Compound	Space group	Theory	Remark	Result
K2CoI4	P21/m	r²SCAN	-	largest local moment 2.46 Bohr magnetons; magnetisation μ0M 0.00 T; energy advantage of parallel spin alignment over the best alternative arrangement -1 meV per magnetic atom
1201-type TlSr2CoO5	P4/mmm	r²SCAN	the magnetic order is undecided	largest local moment 2.26 Bohr magnetons; magnetisation μ0M 0.28 T; abs(P(EF)) 47 %; energy advantage of parallel spin alignment over the best alternative arrangement 0.0 meV per magnetic atom